{"compound": "Y2Ni3RuSi4", "space_group": "P-4m2", "method": "DFT-r2SCAN", "ε2 at 0.5 eV excluding the intraband (Drude) term": 55, "ε2 at 0.75 eV excluding the intraband (Drude) term": 49, "ε2 at 1 eV excluding the intraband (Drude) term": 32, "ε2 at 1.25 eV excluding the intraband (Drude) term": 24, "ε2 at 1.5 eV excluding the intraband (Drude) term": 22, "ε2 at 2 eV excluding the intraband (Drude) term": 15}
{"compound": "tetragonal Ru2ScW", "space_group": "#123", "method": "DFT-r2SCAN", "ε2 at 0.5 eV excluding the intraband (Drude) term": 48, "ε2 at 0.75 eV excluding the intraband (Drude) term": 29, "ε2 at 1 eV excluding the intraband (Drude) term": 34, "ε2 at 1.25 eV excluding the intraband (Drude) term": 25, "ε2 at 1.5 eV excluding the intraband (Drude) term": 23, "ε2 at 2 eV excluding the intraband (Drude) term": 36}
{"compound": "Ba5AgAu4", "space_group": "P4/mmm", "method": "DFT-r2SCAN", "ε2 at 0.5 eV excluding the intraband (Drude) term": 4.3, "ε2 at 0.75 eV excluding the intraband (Drude) term": 1.8, "ε2 at 1 eV excluding the intraband (Drude) term": 3.5, "ε2 at 1.25 eV excluding the intraband (Drude) term": 5.1, "ε2 at 1.5 eV excluding the intraband (Drude) term": 6.5, "ε2 at 2 eV excluding the intraband (Drude) term": 5.9}
{"compound": "hexagonal AlSnZr6", "space_group": "#187", "method": "DFT-r2SCAN", "ε2 at 3 eV excluding the intraband (Drude) term": 15, "ε2 at 5 eV excluding the intraband (Drude) term": 7.4}
{"compound": "tetragonal Cu6PdRh", "space_group": "#123", "method": "DFT-r2SCAN", "ε2 at 0.5 eV excluding the intraband (Drude) term": 65, "ε2 at 0.75 eV excluding the intraband (Drude) term": 32, "ε2 at 1 eV excluding the intraband (Drude) term": 28, "ε2 at 1.25 eV excluding the intraband (Drude) term": 25, "ε2 at 1.5 eV excluding the intraband (Drude) term": 24, "ε2 at 2 eV excluding the intraband (Drude) term": 18}
{"compound": "monoclinic Cu3RhY3", "space_group": "#12", "method": "DFT-r2SCAN", "ε2 at 0.5 eV excluding the intraband (Drude) term": 77, "ε2 at 0.75 eV excluding the intraband (Drude) term": 45, "ε2 at 1 eV excluding the intraband (Drude) term": 34, "ε2 at 1.25 eV excluding the intraband (Drude) term": 25, "ε2 at 1.5 eV excluding the intraband (Drude) term": 22, "ε2 at 2 eV excluding the intraband (Drude) term": 17}
{"compound": "tetragonal GaMn2Zr3", "space_group": "#123", "method": "DFT-r2SCAN", "ε2 at 3 eV excluding the intraband (Drude) term": 15, "ε2 at 5 eV excluding the intraband (Drude) term": 8.6}
{"compound": "monoclinic Ge4Pt3Rh", "space_group": "#6", "method": "DFT-r2SCAN", "ε2 at 0.5 eV excluding the intraband (Drude) term": 22, "ε2 at 0.75 eV excluding the intraband (Drude) term": 16, "ε2 at 1 eV excluding the intraband (Drude) term": 17, "ε2 at 1.25 eV excluding the intraband (Drude) term": 16, "ε2 at 1.5 eV excluding the intraband (Drude) term": 19, "ε2 at 2 eV excluding the intraband (Drude) term": 18}